At the AM05+U level, monoclinic Ca4CdCuO6 (space group C2/m, no. 12) (remark: doubtful) shows a directionally averaged hole effective mass (harmonic mean) of 1.668 m_0.
At the DFT (r2SCAN) level, trigonal Cs2KCl3 (space group P-3m1, no. 164) (remark: doubtful) shows a directionally averaged hole effective mass (harmonic mean) of 2.034 m_0.
According to r²SCAN+D3(BJ), trigonal Ca3Al3Si2NbO14 (space group P321, no. 150) (remark: doubtful) has a directionally averaged hole effective mass (harmonic mean) of 3.023 m_0.
According to WC, monoclinic SiN3Cl (space group P21/m, no. 11) has a directionally averaged hole effective mass (harmonic mean) of 1.356 m_0.